DFT results

PBEsol run on ZrTiPd in P4/nmm, -1.6% biaxial strain in the (001) plane finished: volume = 17.4 Å³/atom
TASK run on orthorhombic ordered In0.25Al0.75P0.25As0.75 in Pmm2, at 2 GPa finished: theoretical smallest direct gap = 2.248 eV
SevenNet-0+D3(BJ) (machine-learned potential) run on Y4O4I3Br in Cm finished: lowest optical phonon at the zone centre (negative if imaginary) = -43.13 cm⁻¹
PBEsol+DMFT run on NbPdGe in I4/mmm finished: largest lasting moment of a d shell in the paramagnet = 0.125 μB, largest instantaneous moment of a d shell = 1.751 μB, mass enhancement of the quasiparticles = 1.111
PET-OMAD-S (machine-learned potential) run on tetragonal InHCl in I4/mmm, at 6 GPa finished: lowest optical phonon at the zone centre (negative if imaginary) = 42.25 cm⁻¹
SevenNet-0 (machine-learned potential) run on tetragonal manganese platinum germanide Mn2PtGe in P4/mmm finished: elastic constant C11 = 154.7 GPa, elastic constant C12 = 71.25 GPa, elastic constant C13 = 131.0 GPa, elastic constant C33 = 201.5 GPa, elastic constant C44 = 41.85 GPa
r2SCAN run on CdMg4S2Te3 in Cm (remark: doubtful) finished: hole mass (harmonic mean over directions) = 0.668 m_e
PBEsol+SOC run on cubic intermetallic LaYHgZn in F-43m (remark: without LO-TO splitting) finished: highest zone-center phonon frequency = 130 cm-1
HSE06 run on tetragonal ordered Ta0.125Nb0.875 in P4/mmm finished: formation energy = 0.00 eV/atom
PBEsol run on rhombohedral In4AlN2P3 in R3m finished: formation energy = -0.11 eV/atom
LDA run on orthorhombic magnesium tin zinc telluride Mg2SnZn2Te5 in Imm2 finished: mean electron effective mass = 0.61 m_e
PBEsol run on tetragonal ordered NaBeAs0.75P0.25 in I4mm finished: volume = 16.7 Å³/atom